Simulation summary

vdW-DF2 gives the Ge_Si defect (site 1 of 4) in rhombohedral TiNi₃Si₈ (titanium nickel silicide) (R-3m) (doped with 12.5% germanium) an average DOS within approximately ±0.4 eV of the Fermi level of 0.471 states/eV per atom.

r²SCAN gives FeCo7 (Fm-3m) an average DOS within approximately ±0.4 eV of the Fermi level of 0.656 states/eV per atom, a degree of spin polarisation around EF of -62.98 % and a largest on-site spin moment of 2.920 Bohr magnetons.

r²SCAN gives the Va_Sr⁰ defect (12-fold site) in cubic intermetallic Sr₄Zn (Pm-3m) (supercell size: 35 atoms) an average DOS within approximately ±0.4 eV of the Fermi level of 1.258 states/eV per atom.

HSE06+D3(BJ) predicts that orthorhombic ordered TaW₀.₅Mo₀.₅S₄ (Imm2) has an average DOS within approximately ±0.4 eV of the Fermi level of 0.284 states/eV per atom.

GGA-PBEsol gives a neutral Cu vacancy (next to 4 Cu, 1 Ge and 7 Zn) in Cu6Zn5Ge (P2/m) (24-atom cell) an average DOS within approximately ±0.4 eV of the Fermi level of 0.261 states/eV per atom.

GGA-PBEsol gives orthorhombic intermetallic La₂Pt₅Zn₅ (Pmmm) an average DOS within approximately ±0.4 eV of the Fermi level of 0.465 states/eV per atom.

HSE06+D3(BJ) predicts that the As_S defect (next to 3 W) in rhombohedral TaWS₂Se₂ (R3m) (doped with 5.56% arsenic) (remark: doubtful: the cell isn't fully relaxed) has an average DOS within approximately ±0.4 eV of the Fermi level of 0.260 states/eV per atom.

LAK predicts that Ti2VMo5N4 (Pmm2) has an average DOS within approximately ±0.4 eV of the Fermi level of 0.507 states/eV per atom.

GGA-PBEsol predicts that HfN (P63/mmc) has an average DOS within approximately ±0.4 eV of the Fermi level of 0.163 states/eV per atom.

r²SCAN predicts that the Ni_Pd defect (site 1 of 7) in orthorhombic intermetallic Mo₃Pd₁₃ (Amm2) (sublattice concentration 1/26) has an average DOS within approximately ±0.4 eV of the Fermi level of 0.868 states/eV per atom.

HSE12 gives the S_Se⁰ defect (next to 2 Cu and 2 In) in monoclinic Cu₂InSe₂S (Cc) (supercell size: 36 atoms) an average DOS within approximately ±0.4 eV of the Fermi level of 0.365 states/eV per atom.

vdW-DF-cx gives the Al_Ge defect in orthorhombic YPt₂Ge (yttrium platinum germanide) (Pnma) (sublattice concentration 1/8) an average DOS within approximately ±0.4 eV of the Fermi level of 0.356 states/eV per atom.

GGA-PBEsol gives Ti3AlC (Cmcm) an average DOS within approximately ±0.4 eV of the Fermi level of 0.689 states/eV per atom.

rev-vdW-DF2 gives W3ReS7Se (P3m1) an average DOS within approximately ±0.4 eV of the Fermi level of 0.214 states/eV per atom.

GGA-PBEsol gives tetragonal intermetallic Fe₅CoPd₂Ni₂ (P4/mmm) an average DOS within approximately ±0.4 eV of the Fermi level of 0.907 states/eV per atom, a degree of spin polarisation around EF of -49.95 %, a polycrystalline shear modulus in the Voigt-Reuss-Hill approximation of 76.62 GPa, a Hill Young's modulus EH of 204.3 GPa, an elastic stiffness constant C11 of 325.5 GPa and an elastic stiffness constant C12 of 84.26 GPa.

GGA-PBEsol gives the Va_Bi⁰ defect (12-fold site) in tetragonal Ba₂GeBi₅ (I4mm) (supercell size: 32 atoms) an average DOS within approximately ±0.4 eV of the Fermi level of 0.513 states/eV per atom.

r²SCAN predicts that orthorhombic TaNb₇N₅ (tantalum niobium nitride) (Amm2) has an average DOS within approximately ±0.4 eV of the Fermi level of 0.508 states/eV per atom.

r²SCAN predicts that the Zr_Ir⁰ defect (site 1 of 2) in tetragonal intermetallic ZrTaIr₆ (P4/mmm) (supercell size: 32 atoms) has an average DOS within approximately ±0.4 eV of the Fermi level of 0.510 states/eV per atom.

MS0 predicts that the Bi_Te defect in trigonal AgTeF₆ (P-31c) (sublattice concentration 1/4) has an average DOS within approximately ±0.4 eV of the Fermi level of 0.182 states/eV per atom.

GGA-PBEsol predicts that the Hᵢ⁰ defect in cubic Cu₃BiO₄ (copper bismuth oxide) (Pm-3n) (supercell size: 32 atoms) has an average DOS within approximately ±0.4 eV of the Fermi level of 0.378 states/eV per atom.

LDA gives tetragonal intermetallic MgIn₉Ga₂ (P4/mmm) an average DOS within approximately ±0.4 eV of the Fermi level of 0.442 states/eV per atom.

HSEsol gives the Va_Ti⁰ defect (site 2 of 2) in triclinic Zr₂Ti₄MoN₇ (zirconium titanium molybdenum nitride) (P-1) (supercell size: 42 atoms) an average DOS within approximately ±0.4 eV of the Fermi level of 0.297 states/eV per atom.

HSE gives tetragonal intermetallic Pt₂Pd₃Cu (P4/mmm) an average DOS within approximately ±0.4 eV of the Fermi level of 0.884 states/eV per atom.

GGA-PBEsol gives the Nb_Ta defect in tetragonal intermetallic TaIrCoAl (P4mm) (sublattice concentration 1/8) an average DOS within approximately ±0.4 eV of the Fermi level of 0.634 states/eV per atom.